Within HSE06 on r2SCAN geometries, a Ga atom (neighbours O at 1.83, 1.84, 1.86 and 1.90 Å; nearest metal Zn at 3.02 Å; 4.4 Å from the defect) at an O vacancy (charge +1; the missing O was bonded to 2 Ga and 2 Zn; nearest metals Zn at 1.8 Å, Ga at 2.1 Å, Ga at 2.4 Å, Zn at 2.6 Å and Ga at 3.1 Å) in amorphous InGaZnO₄ with a low mass density of 5.53 g cm⁻³ (remark: a learned potential made the glass; this form is never the stable one in HSE06) is found to have a s-projected atomic spin population (PAW sphere) of 0.002 electrons, an atomic p spin population (PAW sphere) of 0.003 electrons and a local d spin magnetization in the PAW sphere of 0.001 electrons.